Simulation summary

- w-InN, Al at the In position, neutral: PBEsol (remark: the host's gap nearly or wholly closes in this functional) Al–N stretching force constant for the nearest N atom 6.6 eV/Å², Al–N stretching force constant for the 2nd to 4th nearest N atoms 6.0 eV/Å²